Calculated properties

Crystal & Space group & System & Theory & Remark & Result \\
\hline
Cr$_3$CoSn$_2$ & P4mm & - & r²SCAN & doubtful & electronic density of states near the Fermi level (within about 0.4 eV) 0.570 states/eV per atom; spin polarization near the Fermi level 30.48 %; largest on-site spin moment 2.911 μ_B \\
Sn3TeSe8 & R-3m & +0.75% shear strain between [11-20] and [0001] & vdW-DF-cx & - & electronic density of states near the Fermi level (within about 0.4 eV) 0.272 states/eV per atom; strain energy E$_s$ 0.044 meV/atom; shearing stress 0.072 GPa \\
Ba$_3$CaFeRuO$_9$ & P3m1 & - & AM05 & - & electronic density of states near the Fermi level (within about 0.4 eV) 0.396 states/eV per atom; spin polarization near the Fermi level 12.19 %; largest on-site spin moment 2.105 μ_B \\
FeMn$_4$ & I4/m & - & r²SCAN & - & electronic density of states near the Fermi level (within about 0.4 eV) 0.853 states/eV per atom; largest on-site spin moment 2.335 μ_B \\
HfZr4TiN6 & P4mm & - & AM05 & - & electronic density of states near the Fermi level (within about 0.4 eV) 0.355 states/eV per atom \\
NbVCo$_{10}$ & C2/m & - & PBEsol & doubtful & electronic density of states near the Fermi level (within about 0.4 eV) 1.208 states/eV per atom; spin polarization near the Fermi level -31.63 %; largest normal-mode wavenumber at the simulation cell's Brillouin-zone center 290.4 1/cm; largest on-site spin moment 1.268 μ_B; mixing energy relative to VCo$_5$ and NbCo$_5$ in the Cmmm structure 9.167 meV/atom \\
Sr$_3$Ca$_3$Ag$_4$Zn$_2$ & C2/m & - & r²SCAN & - & electronic density of states near the Fermi level (within about 0.4 eV) 0.704 states/eV per atom; largest normal-mode wavenumber at the simulation cell's Brillouin-zone center 159.5 1/cm; mixing energy relative to Ca$_3$Ag$_2$Zn and Sr$_3$Ag$_2$Zn in the Cmmm structure 18.14 meV/atom \\
Ca$_2$P & R-3m & - & r²SCAN+rVV10 & - & electronic density of states near the Fermi level (within about 0.4 eV) 0.465 states/eV per atom \\